Within ωB97M-V//ωB97X-D3(BJ), dissociative ionization of gaseous TaH2F3 into TaH2F2 + F⁺ + 2 e⁻ by electron impact (remark: not checked against measurements) is found to have a thermochemical threshold energy at 0 K of 23.15 eV.